{"formula": "gaseous ReBr4", "case": "name: rhenium tetrabromide", "xc": "ωB97M-V//ωB97X-D3(BJ)", "ground-state spin multiplicity (2S + 1)": 4}
{"formula": "iodine transfer from adsorbed SiI2N(C(CH3)(NCH3))(CH3) to the Ru/Si-terminated CsCl-type RuSi(110) surface leaving adsorbed SiIN(C(CH3)(NCH3))(CH3)", "xc": "r²SCAN+rVV10//rev-vdW-DF2", "remark": "the same calculation in rev-vdW-DF2 missed its lab check; the saddle has no imaginary mode on a rigid slab", "ETS − EIS, with the adsorbed reactant as initial state [eV]": 0.30}
{"formula": "α-cristobalite SiO2(101) with 4.9 single silanols per nm²", "case": "C atom (in C2H7OSi; bonded to 3 H and Si; one of 2 alike) of the adsorbed product of the step O-SiMe2(NMe2)* + H2O → O-SiMe2(OH)* + HNMe2 (earlier: SiMe2(NMe2)2 binds at O-H and loses NMe2 as HNMe2), coverage 0.61 per nm²", "xc": "HSE06 ΔSCF on r²SCAN+rVV10 geometries", "remark": "not checked against measurements; the product may have lower forms", "ΔEb(C 1s) vs. C bound to 3 H and one Si in gaseous (CH3)2Si[N(CH3)2]2 [eV]": 0.36}
{"formula": "heavily Te-doped 4H-SiC (P6_3mc) with 2.78% substitution on the C sublattice (1.3×10²¹ cm⁻³)", "case": "periodic array of neutral dopants, site beside 4 Si (hexagonal), at the undoped r2SCAN lattice, site symmetry m", "xc": "DFT-r2SCAN", "remark": "not checked against measurements; another form is close in energy, and other methods may prefer it", "⟨dNN⟩ around Te [Å]": 2.369, "distance from Te to its closest neighboring atom [Å]": 2.333, "largest first-shell Te–neighbor separation [Å]": 2.462, "magnitude of the Te off-centring from the lattice site [Å]": 0.15, "average first-nearest-neighbor (1NN) distance at the host site prior to substitution [Å]": 1.886, "mean normal strain (εxx + εyy + εzz)/3 on freeing the cell [%]": 0.981}
{"formula": "glassy ZrO2", "case": "reaction Zr-O + H2O → Zr-OH + H-O of one molecule with one Zr-O bond, at one 1.96 Å bond picked for a low product, with the attacked Zr bonded to 6 O, and the leaving O to 2 Zr at an angle of 146° to the bond, in the product", "xc": "r²SCAN+rVV10", "remark": "a learned potential made the glass; other bonds change too; the attacked bond doesn't fully break", "Bader atomic charge Q of the attacked zirconium centre [e]": 2.66, "net atomic charge of the leaving O from Bader analysis [e]": -1.37, "Bader charge of the molecule-derived O [e]": -1.35, "net atomic charge of the transferred H from Bader analysis [e]": 0.64}
{"formula": "the reaction Ru(CH2CHCH2)2* → Ru(CH2CHCH2)(CH2CCH2)* + H* on Ru(0001)", "xc": "rev-vdW-DF2", "remark": "this method missed its lab check; the barrier may be far too high, as the path may not begin at the reactant's lowest pose", "ETS − EIS, with the adsorbed reactant as initial state [eV]": 0.63}
{"formula": "amorphous La2O3 on an amorphous HfO2 substrate", "case": "O atom (bonded to 1 Hf at 1.96 Å and 2 La at 2.42 to 2.44 Å; 1.5 Å into the amorphous La2O3 from the interface) in a stack", "xc": "r²SCAN ΔSCF on HSE06 geometries", "remark": "atoms' shifts narrowly missed their lab check; one small model of the interface", "O 1s XPS peak shift towards higher binding energy from the average position inside the amorphous La2O3 [eV]": 0.36}
{"formula": "S segregated to the Σ75 (3 -4 0)/(2 -11 10) asymmetric grain boundary (52.2°) in fcc Rh", "case": "lowest-energy solute arrangement identified, 3.69 per nm²", "xc": "DFT-r2SCAN", "shortest S–Rh interatomic distance [Å]": 2.20, "mean Bader charge on solute S [e]": -0.32, "average volume of Voronoi cells centered on S solute atoms [Å³]": 12.9}
{"formula": "VSi2", "sg": "P6222", "case": "Si on V's site paired with one V vacancy", "xc": "DFT-r2SCAN", "remark": "this method missed its lab check on diffusion in compounds; a lower path may exist; uses lower magnetic states in which it wasn't relaxed", "migration barrier in the basal plane [eV]": 4.65, "activation energy for diffusion in the basal plane (formation + migration), stoichiometric crystal at 300 °C [eV]": 9.88, "activation energy for migration along [001] [eV]": 4.59, "c-axis diffusion activation energy Q, E_f + Em, stoichiometric composition at 300 °C [eV]": 9.82}
{"formula": "In-P cleavage by aqueous acetic acid in an In(OH)2(H2O)-PH2 cluster representing InP", "case": "3 added explicit waters, c(etchant) = 1 mol/L, via initial addition of the new group to the metal", "xc": "ωB97M-V/C-PCM//B3LYP-D4", "remark": "this method missed its lab check; the change with temperature is unreliable; the metal has fewer neighbors than in many solids, so may react far more easily than its film; the metal may hold too few waters; ωB97M-V's barriers on metals are below measured ones", "lg(k/s⁻¹) per bond from Eyring theory at 80 °C and c(etchant) = 1 mol/L": -3.5}
{"formula": "Ni(PF3)4/SiH3CH3 thermal ALD of NiSi2 (Ni(PF3)4 dosed first) on Si-terminated NiSi2(111)", "case": "doses: 10 Pa for 2 s then 100 Pa for 10 s, with 5 s purges", "xc": "a mean-field microkinetic model on optB88-vdW//rev-vdW-DF2 (worse than guessing on published processes)", "remark": "this model missed its lab check; saturation is unsure, as dense layers rebuild the surface; no growth of NiSi2; that may be false, as this functional puts deposition too far uphill", "net per-cycle Ni growth at 100 °C [atoms/nm²]": 0.00, "net per-cycle Si growth at 100 °C [atoms/nm²]": 0.00}
{"formula": "HfO2 in the tetragonal P42/nmc structure with Nd replacing 6.25% of the cations, charge-balanced by vacancies on 1.56% of the O sites", "case": "film constrained in plane to the (111) net of the polar phase, biaxially strained by 0%, own lowest-energy orientation, alloy modeled by one Hf30Nd2O63 SQS", "xc": "r²SCAN+rVV10", "remark": "not checked against measurements; the tetragonal cell is distorted, and is tetragonal only on average", "pseudocubic short-axis length [Å]": 5.101, "bpc (apc ≤ bpc ≤ cpc) [Å]": 5.107, "largest pseudocubic lattice parameter [Å]": 5.158}
{"formula": "amorphous 3:1:2 indium-gallium-zinc oxide", "case": "O atom (bonded to 1 Ga and 3 Zn; 3.00 Å from the defect) at an O vacancy (charge +2; the missing O was bonded to 1 In, 1 Ga and 2 Zn; nearest metals Ga at 1.9 Å, In at 2.4 Å, Zn at 2.4 Å, Zn at 2.9 Å and Zn at 3.0 Å)", "xc": "DFT-r2SCAN", "remark": "such values missed their lab check; a learned potential made the glass; includes a lasting rearrangement of the glass", "¹⁷O quadrupole coupling C_Q (eQV_zz/h) [MHz]": 3.64, "quadrupolar asymmetry parameter ηQ": 0.61}
{"formula": "amorphous InGaZnO4 (cooled at 3 K/ps)", "case": "Ga atom (bonded to 5 O; to 4 O without the defect; 3.65 Å from the defect) at an O vacancy holding one H (charge -1; as H on metal; the missing O was bonded to 1 In, 1 Ga and 2 Zn; nearest metals Ga at 1.2 Å, Ga at 1.7 Å, Ga at 2.8 Å, Zn at 3.0 Å and In at 3.3 Å)", "xc": "LAK on r²SCAN geometries", "remark": "such values missed their lab check; a learned potential made the glass; it may ionize in a larger cell; metals trap two of the electrons, and in HSE06 such forms are almost never as stable as charge +1", "NQCC C_Q for Ga-71 [MHz]": 18.0}
{"formula": "gas-phase silylation Rh(C2H4)2(acac) + SiH4 → Rh(C2H4)2(SiH3) + Hacac", "case": "Hacac: acetylacetone (enol), acac: acetylacetonate", "xc": "ωB97X-D3(BJ)", "ΔSTS (298 K, 1 bar, singlet, step 1 of 2, vs. separated reactants) [J/(mol K)]": -149.0, "ZPE contribution to ΔH‡ referenced to infinitely separated reactants (singlet channel, step 1 of 2) [kJ/mol]": 8.8}
{"formula": "Si(001)-2×1 with adsorbed H on all spectator sites", "case": "band of the symmetric Si-H stretch of SiH3 bonded to Ge (one mode per cell) at the reacting site after the step SiH4(g) → SiH3* + H* (at the two atoms of one dimer (bare Ge and bare Ge)), 2.4 nm² supercell", "xc": "rev-vdW-DF2", "remark": "the product may have lower forms", "average interatomic distance in the bonds that stretch [Å]": 1.496}
{"formula": "4H-SiC", "sg": "P63mc", "case": "As on Si's site next to a vacancy of C, 4H polytype, charge +2, spin 1/2, on the hexagonal site of C and the hexagonal site of Si, about C3v symmetry, nucleus: Si with 3 C at 1.84 to 1.85 Å, 3.18 Å from the atom with the most spin, mean of 3 alike", "xc": "PBEsol on HSE06 geometries", "integrated spin magnetization in the atom's Voronoi volume [electrons]": 0.103}
{"formula": "amorphous 1:3:6 indium-gallium-zinc oxide", "case": "Zn atom (neighbours O at 1.94, 2.04, 2.06 and 2.16 Å; nearest metal Ga at 3.02 Å; 4.23 Å from the defect) at an O vacancy (charge +1; the missing O was bonded to 1 Ga and 2 Zn; nearest metals Ga at 1.6 Å, Zn at 1.7 Å, Zn at 2.6 Å, Ga at 3.0 Å and Zn at 3.7 Å)", "xc": "DFT-r2SCAN", "remark": "a learned potential made the glass; this form is never the stable one in HSE06", "local s spin magnetization inside the PAW sphere [electrons]": 0.001, "atomic p spin population (PAW sphere) [electrons]": 0.000, "d-orbital spin population in the atom's PAW sphere [electrons]": 0.003}
{"formula": "1,2,4-triazole adsorbed on amorphous HfO2 with 6.7 OH per nm²", "case": "molecular adsorption, coverage 0.84 nm⁻²", "xc": "ωB97M-V//r²SCAN+rVV10", "remark": "not checked against measurements; one small patch, and a learned potential made the glass", "adsorption energy E_ads (negative = exothermic) [eV]": -1.59}
{"formula": "OZn", "case": "substitutional In impurity at the Zn site, in the q = +1 charge state", "xc": "HSE06 (partly with r²SCAN force constants) + T-matrix", "remark": "not checked against measurements; the defect's scattering is probably a little low; a weak resonance can come from the cell's size", "phonon frequency at the scattering resonance [THz]": 2.5}
{"formula": "gaseous BCl2", "case": "name: boron dichloride", "xc": "ωB97M-V//ωB97X-D3(BJ)", "weight of B-centered 2p orbitals in the vertical-ionization hole orbital [%]": 32, "weight of B-centered 2s orbitals in the vertical-ionization hole orbital [%]": 29, "weight of Cl-centered 3p orbitals in the vertical-ionization hole orbital [%]": 29, "share of the vertical-ionization hole orbital not accounted for by the isolated atoms' occupied shells [%]": 10, "RMS radius of the orbital vacated by vertical ionization [Å]": 1.6}
{"formula": "W", "sg": "Im-3m", "case": "constant hydrostatic P = −2 GPa, (112)[-1-11] shear, other σij relaxed, stress and strain referenced to the state under P alone", "xc": "RPBE", "shear stress (true) at 1.4% applied shear strain [GPa]": 2.09, "shear stress (true) at 3.5% applied shear strain [GPa]": 5.08, "shear stress (true) at 7% applied shear strain [GPa]": 9.56, "shear stress (true) at 10.5% applied shear strain [GPa]": 13.1, "shear stress (true) at 14% applied shear strain [GPa]": 15.6, "shear stress (true) at 17.5% applied shear strain [GPa]": 16.4}
{"formula": "SiH3SiH2 adsorbed on Si-terminated C54-TiSi2(111) precovered with 17.6 Ti per nm²", "case": "1.36 nm² cell", "xc": "r²SCAN+rVV10//rev-vdW-DF2", "remark": "the same calculation in rev-vdW-DF2 missed its lab check on clean surfaces; may include the slab's own magnetism; an adsorbate has partly split", "formation energy w.r.t. SiH4(g) + H2(g) [eV]": -3.04, "ΔΔE_ads vs. clean surface (positive = weaker binding) [eV]": -2.52}
{"formula": "gas-phase dissociative ionization e⁻ + SiCl3(OtBu) → SiCl2(OtBu)⁺ + Cl + 2 e⁻", "xc": "ωB97M-V//ωB97X-D3(BJ)", "remark": "not checked against measurements", "thermochemical onset at 0 K [eV]": 11.72}
{"formula": "amorphous In-Ga oxide (In:Ga = 1:5)", "case": "O atom (bonded to 2 In and 1 Ga; 2.84 Å from the defect) at an O vacancy holding one H (charge +1; as H on metal; the missing O was bonded to 1 In and 3 Ga; nearest metals Ga at 2.0 Å, In at 2.3 Å, Ga at 2.4 Å, Ga at 2.9 Å and In at 3.6 Å)", "xc": "HSE06 on r²SCAN geometries", "remark": "such values missed their lab check; a learned potential made the glass", "¹⁷O quadrupole coupling C_Q (eQV_zz/h) [MHz]": 5.18}
{"formula": "P in place of one Cu atom 3.7 Å below the Cu(110) surface", "xc": "BEEF-vdW on rescaled rev-vdW-DF2 geometries", "remark": "the same calculation in rev-vdW-DF2 missed its lab check on pure metals", "substitution energy of P for Cu (P referenced to gas-phase PH3 minus 3/2 H2, Cu to solid Cu) [eV]": 0.09}
{"formula": "La-doped 180° (100) domain wall (La on the Hf site) in the polar orthorhombic Pca2_1 phase of Hf0.5Zr0.5O2", "case": "wall propagation with O ions staying in their original cation tetrahedra, tetragonal pattern conserved, in-register polar layers, layer-by-layer cation alternation along the c axis, defect in charge state -1 at (0, 0, 0) of the nonpolar parent phase's cell, 1 defect per 51 Å² of domain wall", "xc": "LDA on r²SCAN+rVV10 geometries", "remark": "not checked against measurements; the fixed cell favours places midway through a step; depends on the cell's width; no true barrier, as the top lies below an end in this method; uncorrected for its images' field, which can attract the wall", "Ea for the wall step through the defect, easier direction [eV]": -0.004, "ΔE‡ of the domain-wall step through the defect, harder direction [eV]": 0.000}
{"formula": "amorphous Al2O3 bearing 7.2 fluorine atoms per square nanometer", "case": "reaction SiMe3(NMe2) → SiMe3* + NMe2* (SiMe3(NMe2) = (dimethylamino)trimethylsilane), 1.11 nm² surface unit cell", "xc": "ωB97M-V//r²SCAN+rVV10", "remark": "r2SCAN+rVV10 missed its lab check on barriers; one patch of a glass that a learned potential made; the slab has a lower form", "reaction barrier from the adsorbed state [eV]": 2.13, "ETS relative to the separated reactants [eV]": 0.13}
{"formula": "the gas-phase dissociative ionization e⁻ + Si(NHtBu)2 → Si(NHtBu) + NHtBu⁺ (rearranged) + 2 e⁻", "xc": "B2GP-PLYP-D3(BJ)//ωB97X-D3(BJ)", "remark": "not checked against measurements", "thermochemical onset at 0 K [eV]": 8.87}
{"formula": "rutile TiO2 with 2 Al for Ti and 1 O vacancy in 16 formula units", "case": "lowest arrangement found, (110) film strained 50% of the way to the lattice of RuO2, space group Cm, the ideal rutile cell's axes a ≤ b", "xc": "r²SCAN+rVV10", "remark": "not checked against measurements; the rutile cell can't hold a distortion that may lower it; for one orientation of the dopants; the cell is polar, so this may be a frozen ferroelectric's response; undoped rutile TiO2 comes out much too soft; includes local shifts around the defects", "ionic contribution to the polarization based on formal charges [μC cm⁻²]": 13.8}
{"formula": "Hf0.5Zr0.5O2 (polar orthorhombic Pca2₁) doped with Sr on 3.12% of the cation sublattice and charge-balanced by vacancies on 1.56% of O sites", "case": "(001) film, +1% epitaxial strain, one Zr16Hf15SrO63 SQS supercell", "xc": "HSE06 on r²SCAN+rVV10 geometries", "remark": "not checked against measurements", "calculated bandgap (counting any defect levels) [eV]": 5.11}
{"formula": "NH2 + OH dissociation channel of the isolated NH2OH molecule", "case": "parent molecule: hydroxylamine", "xc": "r²SCAN-D4//ωB97X-D3(BJ)", "remark": "not checked against measurements", "ΔE_diss(0 K) [eV]": 2.43}